DFT results

formula; symmetry; system; theory; remark; calculated bandgap energy [eV]; experimental value
BiNbO4; C2/c; -; HSE06 hybrid DFT; -; 3.7; BiNbO4 (phase not stated): band gap 3.5 eV
Cs2Sr2PAs; P4mm; -; MS2; -; 1.5; -
AlB3P2As2; P3m1; -1% biaxial strain in the (0001) plane; HSE06 hybrid DFT; -; 0.0; -
SrCaNBr; P-3m1; -; DFT (PBEsol); -; 2.0; -
CuAuV2O6; R3; -; BLYP; -; 0.8; -
YIn2SbTe6; Pm; -; HSE06 hybrid DFT; -; 0.6; -
LiBa4CuC2O10; I-42m; -; HSE06 hybrid DFT; -; 2.8; -
Cu2In2STe3; C2; -; optB88-vdW; -; 0.0; -
LiC2S2; C2/m; -; HSE12; -; 1.9; -
ZrSn2S2Se4; C2/m; under 0.5 GPa; HSE06+D3(BJ); -; 0.8; -
ScAlN2; Pmc21; +1.5% uniaxial strain along [010], other dimensions held; DD-r2SCANH; -; 3.2; -
SnMgSe2; P6_3mc; -; DD-r2SCANH; -; 1.8; -
Sr5CaO6; C2/m; -; PBEsol0; -; 5.5; -
In3GaAl2Sb6; Pmm2; -; N12; -; 0.1; -
Sr3BaS4; Cmmm; -; sX-LDA; -; 2.8; -
InAl2NSb2; Cm; -; BLYP; -; 0.0; -
Zr2Fe2Al; Immm; uniaxial ε_[100] = +3%, ε⊥ = 0; r2SCAN meta-GGA; -; 0.0; -
CuGaCl4; I-4; +2% (001) biaxial strain, out-of-plane dimension fixed; MS2; -; 2.3; -
BaCuSi; P6_3/mmc; -; HSE06 hybrid DFT; -; 0.0; -
Na3HF2; Immm; -; GW (G0W0@r2SCAN); -; 8.4; -
Zn2AsBr; I-42d; same cell size and shape as Zn2PBr; r2SCAN meta-GGA; -; 1.8; -
La2MnCoSi6; Amm2; -1.5% (001) biaxial strain; HSE06 hybrid DFT; -; 0.0; -
HfTiNS; R3m; -; r2SCAN meta-GGA; -; 0.0; -
TaNbMoAu; F-43m; -; MS2; -; 0.0; -
CuLuSe2; P3m1; -; HSE06 hybrid DFT; -; 1.6; -
La3In2Al; P-3m1; -; optB88-vdW; -; 0.0; -
Na3TeF; Pm-3m; -; HSE06 hybrid DFT; -; 3.1; -
ScZr2ZnCu2Al3; Amm2; -; DFT (PBEsol); -; 0.0; -
InGaAl2P2Sb2; Pm; -; HISS+SOC; -; 1.1; -
AuGaSe2; C2; same cell size and shape as AuInSe2; DFT (PBEsol); doubtful; 0.5; -
TaPd2Al; P4/mmm; +2% (001) biaxial strain, out-of-plane dimension fixed; MS0; -; 0.0; -
Ge7Si3; R3m; +2.4% biaxial strain in the (11-20) plane, other dimensions held; HSE06 hybrid DFT; -; 0.7; -